With rev-vdW-DF2, we obtain for Al(CH3CH(CH2)CH3)2(acac)* → Al(CH3CH(CH2)CH3)2* + acac* on the Al/Sc-terminated Al3Sc(111) surface (acac: acetylacetonate) (remark: this method puts whole depositions too far uphill) a ΔE_r (each adsorbed species calculated separately) of -0.26 eV.

With ωB97M-V/C-PCM//B3LYP-D4, we obtain for the solution-phase reaction HOCl + SiH2(GeH3)2 → HCl + SiH2(GeH3)(OGeH3) (solvent: water) (1 mol dm⁻³ in pure water, undissociated forms, no explicit solvent) (remark: checked against only a few measurements) a Gibbs free energy of reaction at 25 °C of -333.4 kJ mol⁻¹.

With HSE06, we obtain for tetragonal ZrO2 (P42/nmc) (unstrained) (remark: not checked against measurements) an ε_∞ (mean) of 4.74.

Calculations on gaseous Co(C2H4)2⁺ (cation of: bis(ethylene)cobalt) with ωB97M-V//ωB97X-D3(BJ) yield a spin multiplicity of the ground state of 3.

With r2SCAN, we obtain for polar orthorhombic (Pca21) HfO2 with Sn on 12.5% of the cation sites (0 GPa, Hf28Sn4O64 quasirandom supercell, single configuration) an average low-frequency dielectric constant at constant strain of 22.0, a static dielectric tensor component ε_11 at fixed strain, with 1 along the long axis a of 18.4, an ε_22(0), electronic plus ionic, at fixed strain of 23.5 and a static relative permittivity ε_r along the polar c-axis at constant strain of 24.1.

With HSE06 ΔSCF, we obtain for an N atom (bonded to 3 Si at 1.73 to 1.86 Å; 3.0 Å from the defect's centre; 3.9 Å into the amorphous Si3N4 from the interface at the N face (000-1) of Al0.25Ga0.75N) at an N vacancy (charge +2; spin moment 1 μB; 1.8 Å into the amorphous Si3N4 from the interface at the N face (000-1) of Al0.25Ga0.75N) in a stack of Si3N4/Al0.25Ga0.75N stack with interfaces on the polar Al0.25Ga0.75N faces (remark: atoms' shifts narrowly missed their lab check; one small model of the interface; the mean of any spin-split line; includes this model's interface dipole) an E_B(N 1s) − ⟨E_B⟩(N 1s inside defect-free Al0.25Ga0.75N) of 1.26 eV.

Calculations on polar orthorhombic ZrO2 (space group 29) with cation-site Gd at 6.25% and compensating O vacancies on 1.56% of the O sublattice ((001) film, ε_xx = ε_yy = -3%, single SQS cell (Zr30Gd2O63)) with r²SCAN+rVV10 yield an effective coordination number (ECN) of Gd of 7.0, an average bond length l_av of Gd of 2.312 Å, an effective coordination number (ECN) of Zr of 6.7, an average bond length l_av of Zr of 2.121 Å, an effective coordination number (ECN) of O of 3.4 and an average bond length l_av of O of 2.126 Å.

Calculations on D019 MoRh3 with r²SCAN + SOC + Boltzmann transport (remark: the same calculation in r2SCAN missed its lab check) yield a ρ_ph along the a axis at 373 K of 26.4 μΩ-cm, a ρ_c(373 K), phonon-limited of 25.7 μΩ-cm and a ρ_ph,avg at 373 K (average over directions) of 26.2 μΩ-cm.

With CCSD(T)//ωB97X-D3(BJ), we obtain for the gas-phase dissociative ionization e⁻ + GaMe2(NHMe) → GaMe(NHMe)⁺ + CH3 + 2 e⁻ (remark: not checked against measurements) a 0 K thermochemical threshold energy of 9.51 eV.

Calculations on the F_{O}–Li_{Zn} pair in monoclinic GaInO4Zn in P2/m, No. 10 (cation-ordered phase, lowest-total-energy configuration at each defect charge) with HSEsol (remark: not checked against measurements) yield a (+/0) charge transition level above the VBM of 0.09 eV, a rate of change with pressure of E_T − E_V for the (+1/0) level of -19 meV/GPa and a ∂(E_CBM − ε(+1/0))/∂P of 42 meV/GPa.

Calculations on the reaction Rh(acac)(cod)* + O* → Rh(CH3C(O)CHC(CH2)O)(cod)* + OH* on Rh(111) (acac: acetylacetonate, cod: 1,5-cyclooctadiene) with RPBE//rev-vdW-DF2 yield a reaction barrier referenced to the separately adsorbed reactants of 1.06 eV.

Calculations on the reaction Ru(tmm)(CO)3 → C7H5O3Ru* + H* (by C-H scission; Ru(tmm)(CO)3 = tricarbonyl(trimethylenemethane)ruthenium) at a full inhibitor layer of (dimethylamino)trimethylsilane (bound by SiMe3(NMe2) → SiC5H14N* + ½ H2; 2.0 per nm²) on bare Mo(110) (1.54 nm² cell, gas at 10 Pa) with transition-state theory on r²SCAN+rVV10 (remark: not checked against measurements; from a constrained structure, not a true saddle; its electronic state is in doubt; the top may be a constrained point on the way into the layer; with estimated vibrations) yield a log10 of the prefactor of the reaction from the adsorbed state in s⁻¹ at 250 °C of 12.1 and a log10 of the rate constant from the adsorbed state in s⁻¹ at 250 °C of 7.3.

Calculations on the gas-phase protolysis MoH2Cp2 + HCl → MoH2CpCl + CpH with ωB97M-V//ωB97X-D3(BJ) (remark: this method missed its lab check on activation energies; the saddle lies below the separated products) yield a singlet TS enthalpy relative to isolated reactants (T = 298 K) of 119.1 kJ mol⁻¹.

Calculations on the band of the antisymmetric N-H stretch of NH2 bonded to Si (the higher in wavenumber of 2 such; one mode per cell) on amorphous Si3N4 with surface NH2 (4.3 nm⁻²) and NH (4.3 nm⁻²) (cell area 1.2 nm²) with PBEsol (remark: such values missed their lab check in r2SCAN+rVV10; one small patch, and a learned potential made the glass) yield a harmonic vibrational frequency of 3508 cm⁻¹.

With DD-PBE0 on HSE06 geometries, we obtain for C_{i} in m-HfO2 (charge +3, spin 1/2, about C1 symmetry, nucleus: Hf with 7 O at 2.03 to 2.23 Å and 1 C at 2.62 Å, 2.62 Å from the atom with the most spin) (remark: this charge is never the stable one) a net spin within the atom's Voronoi cell of 0.006 electrons.

Calculations on the gas-phase dissociative electron attachment e⁻ + SnMeI → SnMe⁻ + I with ωB97M-V//ωB97X-D3(BJ) (remark: not checked against measurements) yield a 0 K thermochemical threshold energy of 1.88 eV.